Task: estimate the r²SCAN+rVV10 result for the reaction Si2H6(g) → Si2H5* + H* (dissociative adsorption) at two neighbouring rebonded atoms at a step's foot (bare Si and bare Si) on clean Si(001)-2×1 with rebonded SB steps (4.73 nm² cell) (remark: not checked against measurements; other bonds change too; the steps were kept buckled, though a level form with spins is lower in some methods).
Answer: precursor-state adsorption energy before reaction (negative = bound) -0.71 eV

Task: estimate the rev-vdW-DF2//r²SCAN+rVV10 result for the ligand transfer F* + HCl → Cl* + HF, which hands Cl to a top Si atom (originally bonded to 3 O and 1 F) on α-cristobalite SiO2(101) with 4.9 F per nm² (1.63 nm² cell) (remark: not checked against measurements).
Answer: adsorption energy of the unreacted molecule (negative = exothermic) -0.17 eV, net reaction energy including product desorption, relative to the separated reactants 0.48 eV, energy change from the separated reactants to the products as adsorbed, desorption not included 0.31 eV and desorption energy (E_des) of the gas-phase product 0.17 eV

Task: estimate the r²SCAN+rVV10 result for the etch step (*Ge)2Si(OH)2 + H2O(g) → (*Ge)Si(OH)3 + *GeH (H2O breaking the Si-Ge back bond; once the site has reacted with 1 H2O) on H-terminated Si0.5Ge0.5(100)-(2×1) with one H per dimer atom (site: Si, initial bonds: O 1.64 Å, O 1.65 Å, Ge 2.38 Å, Ge 2.39 Å, bond broken: 2.38 Å, cell area: 1.22 nm²) (remark: not checked against measurements; one random arrangement of the alloy).
Answer: adsorption energy of the pre-reaction complex (negative if exothermic) -0.51 eV and ΔE (separated reactants → product) -0.77 eV